Simulation summary

compound; space group; theory; result
monoclinic TiZnCd2In3; #12; MACE-MPA-0 (machine-learned potential); "G_Hill 29.27 GPa; aggregate Young's modulus Y (VRH) 74.92 GPa; VRH Poisson's ratio 0.280; polycrystalline longitudinal elastic wave velocity vl 3.638 km/s; speed of sound (shear waves, polycrystal) 2.012 km/s; Debye temperature (elastic) 236.8 K"
tetragonal MgB2SiN4; #121; DFT-r2SCAN; "G_Hill 171.7 GPa; aggregate Young's modulus Y (VRH) 425.1 GPa; elastic stiffness constant C11 413.5 GPa; elastic stiffness constant C12 187.8 GPa; elastic stiffness constant C13 189.1 GPa"
rhombohedral InGa4N2As3; #160; PET-OMat-S (machine-learned potential); "G_Hill 25.85 GPa; aggregate Young's modulus Y (VRH) 69.06 GPa; elastic stiffness constant C11 93.20 GPa; elastic stiffness constant C12 57.47 GPa; elastic stiffness constant C13 44.81 GPa; elastic stiffness constant C33 160.8 GPa"
orthorhombic CZSiS; #40; MACE-MPA-0 (machine-learned potential); "G_Hill 32.42 GPa; aggregate Young's modulus Y (VRH) 85.22 GPa; VRH Poisson's ratio 0.314; polycrystalline longitudinal elastic wave velocity vl 5.519 km/s; speed of sound (shear waves, polycrystal) 2.873 km/s; Debye temperature (elastic) 362.3 K"